Computed values

Calculations on calcium telluride (CaTe) in Pmmn with DFT (r2SCAN) yield a min. optical phonon freq. at Γ (imag. as negative) of 20.99 cm⁻¹.
Calculations on Cd₂HgS₂Se in R3m (on the lattice of HgMg2S2Se) with DFT (r2SCAN) yield a min. optical phonon freq. at Γ (imag. as negative) of 13.09 cm⁻¹.
With DFT (PBEsol), we obtain for Heusler AlCo₂Nb in Fm3̄m (+1.5% shear strain between [001] and [110]) a min. optical phonon freq. at Γ (imag. as negative) of 207.7 cm⁻¹.
Calculations on chalcopyrite AlCuSe₂ in I4̄2d (-2% biaxial strain in the (100) plane) with DFT (PBEsol) yield a min. optical phonon freq. at Γ (imag. as negative) of 56.43 cm⁻¹.
With DFT (PBEsol), we obtain for GeS2 in Fdd2 (-0.8% uniaxial strain along [010]) a min. optical phonon freq. at Γ (imag. as negative) of 28.65 cm⁻¹.
Calculations on tin selenide (SnSe) in P3m1 (-1.2% biaxial strain in the (0001) plane) with DFT (LDA) (remark: doubtful: it relaxed to a cell whose proportions differ from the given one's by over 8%) yield a min. optical phonon freq. at Γ (imag. as negative) of 139.9 cm⁻¹.
Calculations on In₂CdZn₃P₂N₈ in P1 with DFT (r2SCAN) yield a min. optical phonon freq. at Γ (imag. as negative) of 98.60 cm⁻¹.
With PET-MAD-S 1.6 (machine-learned potential), we obtain for zirconium ruthenium aluminum carbide (Zr₆RuAlC₄) in P6̄m2 a min. optical phonon freq. at Γ (imag. as negative) of 47.96 cm⁻¹.